Simulation summary

## Cs2(AsF6)F in P4/nmm, tetragonal
DFT (r2SCAN) results
V/N: 21.2 A^3/atom

## CeIr2B2 in I4/mmm, tetragonal
DFT (r2SCAN) results
largest local moment: 0.87 μB
magnetisation μ0M: 0.14 T
absolute value of the spin polarization at EF: 55 %
lowest energy among non-FM spin configurations, referenced to FM: 6 meV per magnetic atom

## RbCu2TaO5 in P4/mmm, tetragonal, element: Cu
r²SCAN+U+V (U and V by linear response) results
largest magnetic moment on any atom calculated with r2SCAN+U+V: 0.71 μB

## RbVSe2 in Fddd, orthorhombic
r²SCAN+rVV10 results
shear modulus μ: 9 GPa
Young's modulus: 23 GPa

## ThZnSbN in P4/nmm, tetragonal
DFT (r2SCAN) results
ΔHf: -1.18 eV/atom

## Cs2LuCl5 in Fddd
DFT-PBE results
V/N: 43.9 A^3/atom

## chalcopyrite cadmium germanium diphosphide in I-42d, tetragonal
r²SCANh results
computed band gap Eg: 1.79 eV
measured: band gap = 1.8 eV (0 K)

## Cu2Sb-type manganese aluminum germanide
r²SCAN+rVV10 results
ΔHf: -0.21 eV/atom

## RbPrTe2 in R-3m, rhombohedral
DFT-PBE results
remark: 4f levels left out
computed band gap Eg: 1.31 eV

## Cs2VP2 in Ibam
DFT (r2SCAN) results
density: 3.70 g/cm^3
energy above the lowest-energy combination of other phases: -55 meV per atom
energy of cohesion: 3.24 eV/atom
total density of states (TDOS) at EF: 0.05 per eV per atom

## Pd5Pb3 in C2/c
DFT (r2SCAN) results
magnetic moment per atom: 0.00 Bohr magnetons per atom

## Si7O5(BO3)6 in P1
DFT (r2SCAN) results
ΔHf: -2.79 eV/atom